First-principles data

Cs2Na2Tl2BiSb (Pm)
functional: HSEsol
remark: doubtful: it includes the strain energy of another functional's geometry
energy of mixing from CsNaTlBi and CsNaTlSb in the R3m structure: 0.709 meV/atom